First-principles data

Crystal	Symmetry	Functional	Remark	ρ<sub>calc</sub> [g/cm3]	measured
RbMnHP<sub>3</sub>O<sub>10</sub>	C2/c	r2SCAN+U	-	2.97	-
C<sub>2</sub>H<sub>8</sub>Cl<sub>3</sub>CuN (DMACuCl3)	C2/c	r2SCAN+rVV10	-	2.07	-
Ba<sub>5</sub>Sr<sub>4</sub>	I4/mmm	r2SCAN	-	3.07	-
Ba2FeO4	Pnma	r2SCAN+U	-	5.57	-
Ca2SnO2Se2	C2/m	r2SCAN	elastically unstable	4.70	-
Ba<sub>5</sub>Mn<sub>3</sub>O<sub>12</sub>F	P6<sub>3</sub>/m	r2SCAN+U	-	4.99	-
wolframite-type InVO4	P2/c	r2SCAN	elastically unstable	5.79	InVO4 (phase not stated): density 4.61 g/cm³ (crystalline phase)
In<sub>6</sub>GaBi<sub>2</sub>	C2/m	r2SCAN+rVV10	-	8.01	-
La<sub>2</sub>Cu<sub>4</sub>AuSn<sub>3</sub>	P-4m2	r2SCAN	-	8.62	-
BiV3O9	C2221	r2SCAN	-	4.22	-
Ba<sub>3</sub>Sr<sub>3</sub>Ag<sub>2</sub>In	P-62m	r2SCAN	-	4.50	-
AgZn<sub>3</sub>Ga<sub>4</sub>	C2/m	r2SCAN	-	7.23	-
HgS (mercury(II) sulfide)	P4<sub>2</sub>/mnm	r2SCAN+rVV10	-	7.20	HgS (phase not stated): density 8.09 g/cm³
CuMnWO6	P42nm	r2SCAN+U	-	7.15	-
Ba<sub>2</sub>AuIn<sub>4</sub>Sn<sub>3</sub>	P-4m2	r2SCAN	-	7.06	-
VW<sub>2</sub>Se<sub>2</sub>S<sub>4</sub>	P3m1	r2SCAN+rVV10	-	6.72	-
Pd<sub>4</sub>Au<sub>3</sub>Sb	I4/mmm	r2SCAN	elastically unstable	14.2	-
La<sub>2</sub>Pt<sub>3</sub>CuSn<sub>4</sub>	P-4m2	r2SCAN	-	10.4	-
ScAu<sub>2</sub>Zn<sub>2</sub>	P2<sub>1</sub>/m	r2SCAN	elastically unstable	11.3	-
Ag<sub>5</sub>CuS<sub>3</sub>	C2/m	r2SCAN	-	6.48	-
La2MnAu3Ge4	P-4m2	r2SCAN	-	9.67	-
Ag2Ga5Al5	C2/m	r2SCAN	elastically unstable	5.49	-
LaCuTeS	R-3m	r2SCAN+rVV10	-	5.87	-
Na<sub>2</sub>CuP<sub>4</sub>O<sub>12</sub>	C2/c	r2SCAN	-	2.91	-